At the HISS+SOC level, the (10-10) surface of Rh2In2Sn (P-3m1) (7.7 Å film) (remark: doubtful: it includes the strain energy of another functional's geometry) shows a surface energy σ of 1.46 J m⁻².

According to mTASK, the point defect Ti_Sb in tetradymite-type Sb2SeTe2 (R-3m) (1 in every 14 substituted) has a largest on-site spin moment of 1.147 μ_B.

According to DFT (LDA), InRh2Np2 (P4/mbm) has an electronic density of states near the Fermi level (within about 0.2 eV) of 2.768 states/eV per atom, a spin polarization around the Fermi energy of 74.71 % and a largest on-site spin moment of 3.048 μ_B.

According to DFT-r2SCAN, the (10-10) surface of Zr3Ti3SiAs2 (P-62m) (12.0 Å film) has an electronic density of states near the Fermi level (within about 0.2 eV) of 0.831 states/eV per atom.

At the DFT-HSE06 level, HgAg2Pd4 (Immm) shows a heat of formation of -0.19 eV/atom.

At the DFT-HSE06 level, the point defect O_i (q = 0) in Al3CuRu2 (P4/mmm) (24-atom simulation cell) (remark: doubtful) shows an electronic density of states near the Fermi level (within about 0.4 eV) of 0.192 states/eV per atom.

At the DFT-HSE06 level, YLa2Sb2 (P4/mbm) shows a theoretical energy gap of 0.00 eV.

At the DFT-r2SCAN level, the point defect Vac_Ca (q = 0) (13-fold site) in AgAuCa6 (I4/mmm) (32-atom simulation cell) shows an avg. 1NN radial relaxation around the defect (+ outward, − inward) of -0.011 Å and a maximum change in position of a host atom of 0.610 Å.

According to DFT-PBEsol, VHfTaC3 (I4mm) has a volume of 10.7 Å³/atom.

According to r2SCAN+SOC, the point defect Vac_Ag (q = 0) in Sn3Ag2Ba (P6/mmm) (36-atom simulation cell) has an electronic density of states near the Fermi level (within about 0.4 eV) of 0.374 states/eV per atom.

According to PET-MAD-S 1.6 (machine-learned potential), the point defect Cr_B (q = 0) in Cr3B2 (P4/mbm) (30-atom simulation cell, B-rich chemical potentials) has a formation energy E_f of 4.87 eV.

According to PET-MAD-S 1.6 (machine-learned potential), the point defect Ag_Sn (q = 0) in Sn3Ag4Se8 (R-3m) (relative to the pure elements, supercell of 30 atoms) has a formation energy E_f of 0.98 eV.

At the DFT-PBEsol level, Cd3Zn4Te7 (R3m) shows a heat of formation of -0.37 eV/atom.

According to DFT-PBEsol, the (001) surface of Hf2RuAu6 (C2/m) (6.2 Å film) has a WF of 4.72 eV.

According to MACE-MPA-0+D3(BJ) (machine-learned potential), Ag2CdGeSe2Te2 (Fmm2) has a B_0 of 44 GPa.

According to DFT-r2SCAN, a neutral Hf-on-Sc antisite (site 2 of 4) in MgSc6HfO12 (C2) (40-atom cell, from the pure elements) (remark: doubtful: two programs disagree under PBEsol) has a formation energy E_f of 1.52 eV.

At the DFT-PBEsol level, Cu5NiRu2 (P3m1) shows a theoretical energy gap of 0.00 eV.

According to DFT-r2SCAN, Al3B3N3Sb2P (P31m) has a heat of formation of -0.48 eV/atom.

According to DFT-r2SCAN, the point defect Fe_Ir in Ir2HfSc (P4/mmm) (1 in every 16 substituted) has an a of 3.135 Å, a lattice constant c of 6.903 Å, a ⟨d⟩ from the doped site to its 14 NNs of 2.969 Å and a ΔV/V (per-atom volumes) of -0.473 %.

According to optPBE-vdW, the point defect Vac_In (q = 0) in InCu2Au (I-4m2) (relative to the pure elements, supercell of 36 atoms) (remark: doubtful: it includes the strain energy of another functional's geometry) has a formation energy E_f of 0.36 eV.

According to MS1, the point defect Si_Ge (q = 0) in Si6C5Ge (C222) (relative to the pure elements, supercell of 48 atoms) (remark: doubtful: it includes the strain energy of another functional's geometry) has a formation energy E_f of -0.29 eV.

At the r2SCAN+rVV10 level, Ir8Rh2Co (C2/m) shows an electronic density of states near the Fermi level (within about 0.4 eV) of 0.979 states/eV per atom, a spin polarization around the Fermi energy of 1.82 % and a largest on-site spin moment of 1.905 μ_B.

According to r2SCAN+rVV10, the (1 0 0) facet of AlZnFe2 (I-4m2) (3.6 Å thin film) has an electronic density of states near the Fermi level (within about 0.2 eV) of 0.600 states/eV per atom and a largest on-site spin moment of 2.691 μ_B.

At the DFT-r2SCAN level, Al2B2P3Sb (R3m) shows a theoretical energy gap of 0.82 eV.

At the DFT-HSE06 level, Cd substituting for Nb in C15 NbCo2 (Fd-3m) (1 in 8) shows an electronic density of states near the Fermi level (within about 0.4 eV) of 0.460 states/eV per atom, a spin polarization around the Fermi energy of -0.14 %, a net magnetic moment of the simulation cell (spin only) of 35.92 μ_B and a largest on-site spin moment of 2.207 μ_B.

According to HISS, the (1 0 0) facet of InY5Te4 (I4/m) (9.6 Å thin film) has an electronic density of states near the Fermi level (within about 0.2 eV) of 0.405 states/eV per atom.

According to DFT-r2SCAN, the point defect Ta_Y (13-fold site) in ZnCo2Y6 (Immm) (1 in every 24 substituted) has a substitutional energy of 1.07 eV.

According to DFT (LDA), the (1 0 0) facet of Sn2InY2 (P4/mbm) (7.7 Å thin film) (remark: doubtful: it includes the strain energy of another functional's geometry) has a surface energy σ of 0.93 J m⁻².

According to DFT-r2SCAN, Ag substituting for Au in LaAuBi (P63/mmc) (1 in 12) has a substitutional energy of 0.44 eV.

At the optB88-vdW level, GaIr3La2 (R-3m) shows an electronic density of states near the Fermi level (within about 0.4 eV) of 0.544 states/eV per atom.

According to DFT-HSE06, the point defect Ga_In (q = 0) (site 5 of 5) in Ga2In5As7 (P1) (relative to the pure elements, supercell of 28 atoms) (remark: doubtful: it includes the strain energy of another functional's geometry) has a formation energy E_f of -0.15 eV.

At the DFT-r2SCAN level, ZrHfAg2Sc2S8 (C2/m) shows a heat of formation of -1.64 eV/atom.